First-principles data

Q: What does PBEsol on HSE06 geometries give for Ca on Zr's site next to Ti on Zr's site in monoclinic ZrO2 (space group P21/c) (charge -1, spin 1/2, about C1 symmetry, nucleus: Zr with 7 O at 1.99 to 2.35 Å, 2.19 Å from the atom with the most spin) (remark: this charge is never the stable one; the isotropic part lacks core polarization)?
A: The Zr-91 spin-dipolar hyperfine constant A_dip (A∥ = A_iso + 2A_dip) is -0.60 MHz.